Na3Mg2OsO6 [C2/m] by r2SCAN → effective mass of holes at 2° to the a-axis 1.7 m₀, m* of holes at 2° from the normal to (001) 10 m₀, effective hole mass parallel to b 16 m₀
IrBaO4 [P-1, #2] by r2SCAN → effective hole mass at 36 degrees from the direction perpendicular to the a–c plane 8.8 m₀, m_h* (41° from b) 28 m₀, hole effective mass at 34 degrees from the crystallographic c direction 46 m₀
CeSrRb2O4 [P2/m, #10] by r2SCAN → hole effective mass along a direction 3° from [10−1] 0.89 m₀, m_h* along [101] 9.6 m₀, effective hole mass parallel to b 14 m₀
BiLaSe3 [Pnma, #62] by r²SCAN+rVV10 → hole effective mass along a 0.53 m₀, effective hole mass parallel to b 0.83 m₀, hole effective mass along [001] 1.2 m₀
BiAgBaSe3 [P21/m, #11] by r²SCAN+rVV10 → effective hole mass parallel to b 0.48 m₀, hole effective mass along a 5.4 m₀
Sc2NiGeO6 [R3, #146] by r²SCAN+U → hole effective mass m_h* in the (001) plane 12 m₀, hole effective mass along [001] 4.7 m₀
Rb4P2S6·6H2O [P21/c, #14] by r2SCAN → hole effective mass along [001] 16 m₀, effective hole mass parallel to b 19 m₀, m_h* normal to the bc plane 38 m₀
RuErSr2O6 double perovskite by r2SCAN → effective hole mass parallel to b 2.1 m₀, hole effective mass along a 2.4 m₀
AlHgCl4 [P-1, #2] by r²SCAN+rVV10 → hole effective mass along a 2.3 m₀, hole effective mass along a direction 19° from [111] 7.7 m₀, hole effective mass along a direction 19° from [01−1] 16 m₀
InMgRbAs2 [C2/m, #12] by r²SCAN+rVV10 → effective hole mass parallel to b 0.62 m₀, effective mass of holes at 10° to the a-axis 0.66 m₀, m* of holes at 10° from the normal to (001) 3.7 m₀
BiRbS2 [R-3m, #166] by r²SCAN+rVV10 → hole effective mass m_h* in the (001) plane 1.1 m₀, hole effective mass along [001] 5.4 m₀
K3LiSe2O8 [P-3m1, #164] by r2SCAN → hole effective mass m_h* in the (001) plane 5.4 m₀, hole effective mass along [001] 6.8 m₀
HgCuAgF6 [P42nm, #102] by r2SCAN → hole effective mass m_h* in the (001) plane 8.4 m₀, hole effective mass along [001] 12 m₀
Mo2DyRbO8 [P-3m1, #164] by r2SCAN → hole effective mass m_h* in the (001) plane 3.6 m₀, hole effective mass along [001] 4.8 m₀
NiKRb2F6 [I4/mmm, #139] by r²SCAN+U → hole effective mass m_h* in the (001) plane 2.6 m₀
RhSrH5 [Pbcm, #57] by r2SCAN → hole effective mass along a 0.35 m₀, hole effective mass along [001] 1.6 m₀, effective hole mass parallel to b 15 m₀
TiAl2Cl8 [C2/c, #15] by r²SCAN+U+rVV10 → effective hole mass parallel to b 12 m₀
Na2CuCO7S [P21/m, #11] by r2SCAN → effective hole mass parallel to b 0.76 m₀
palmierite-type lead orthovanadate by r2SCAN → hole effective mass m_h* in the (001) plane 1.6 m₀, hole effective mass along [001] 3.4 m₀
C9H15NO4 [P-1, #2] by r²SCAN+rVV10 → effective mass of holes at 6° to the a-axis 6.2 m₀, m* of holes at 13° from the normal to (001) 32 m₀
CH4N4O2 [Fdd2, #43] by r²SCAN+rVV10 → hole effective mass along [001] 2.4 m₀, hole effective mass along a 6.7 m₀, effective hole mass parallel to b 16 m₀
AgCaF5 [P-1, #2] by r2SCAN → hole effective mass along a 19 m₀
Rb2PuBr6 [P4/mnc] by r²SCAN+rVV10 → hole effective mass m_h* in the (001) plane 1.6 m₀, hole effective mass along [001] 32 m₀
SmRb3Cl6 [P21/c, #14] by r²SCAN+rVV10 → m* of holes at 5° from the normal to (001) 6.1 m₀, effective hole mass parallel to b 19 m₀, effective mass of holes at 5° to the a-axis 26 m₀